Calculations on a self-trapped hole in K2AgSb3O9 in Pn-3 with r2SCAN yield a trapping energy of 0.88 eV, a level above valence band of 1.86 eV and a distortion energy of 0.98 eV.

With r2SCAN, we obtain for a self-trapped hole polaron in YBO2Se in Cmc21 (remark: no self-trapped carrier was found) a trapping energy of 0.00 eV.